Computed values

[transition-state theory on ωB97M-V//r²SCAN+rVV10] methyl-functionalized amorphous SiO2 (model of SiOCH) with 2.8 Si-CH3/nm² and 1.4 OH/nm², reaction O-H* + benzaldehyde → O-(benzaldehyde·H)*, 1.45 nm² surface unit cell, gas-phase pressure of 10 Pa (remark: r2SCAN+rVV10 missed its lab check on sticking probabilities; a lower, reacted state exists; one patch of a glass that a learned potential made; the slab may have a lower form): Arrhenius activation energy at 250 °C, relative to the adsorbed state = 1.74 eV, log10(k/s⁻¹) from the adsorbed state at 250 °C = -4.6, lg(k_rev/s⁻¹), T = 250 °C = -1.3, log10 of the forward rate per site in s⁻¹ at 250 °C, ignoring the reverse reaction = -10.4
[transition-state theory on r²SCAN+rVV10] NH2/NH-terminated amorphous Si3N4 (4.3 NH2/nm², 4.3 NH/nm²), reaction N-H* + MoOF4 → N-MoOF3* + HF at a full inhibitor layer of acetic acid (bound by AcOH + NH2* → C2H3O2* + NH3; 4.3 per nm²), 1.16 nm² surface unit cell, gas-phase pressure of 10 Pa (remark: not checked against measurements; a structure isn't fully relaxed; from a constrained structure, not a true saddle; its edge-sharing tetrahedra may be unusually reactive; one patch of a glass that a learned potential made; the slab has a lower form; with estimated vibrations): Arrhenius activation energy at 400 °C, relative to the adsorbed state = 1.31 eV, lg(A/s⁻¹) for the forward reaction of the adsorbed reactant, T = 400 °C = 13.2, log10(k/s⁻¹) from the adsorbed state at 400 °C = 3.5, lg(k_rev/s⁻¹), T = 400 °C = 7.3, log10 of the reaction probability at 400 °C = -3.7
[transition-state theory on r²SCAN+rVV10] Ru(0001) (clean surface), reaction Ru(EtCp)2 → C14H17Ru* + H* (by C-H scission; Ru(EtCp)2 = bis(ethylcyclopentadienyl)ruthenium) at a full inhibitor layer of trimethoxy(propyl)silane (bound by Si(nPr)(OMe)3 → SiC6H15O3* + ½ H2; 1.9 per nm²), less one molecule per cell,, 1.57 nm² surface unit cell, gas-phase pressure of 10 Pa (remark: not checked against measurements; with estimated vibrations): Arrhenius activation energy at 250 °C, relative to the adsorbed state = 0.04 eV, lg(A/s⁻¹) for the forward reaction of the adsorbed reactant, T = 250 °C = 13.1, log10(k/s⁻¹) from the adsorbed state at 250 °C = 12.7, lg(k_rev/s⁻¹), T = 250 °C = 6.2, log10 of the reaction probability at 250 °C = 0.0